First-principles data

LiCu2Si (Fm-3m), at 10 GPa
functional: PET-OMAD-S (machine-learned potential)
polycrystalline longitudinal sound velocity: 6.137 km/s
transverse elastic wave velocity in the polycrystal: 3.194 km/s
Debye temperature ΘD from the average sound velocity: 484.4 K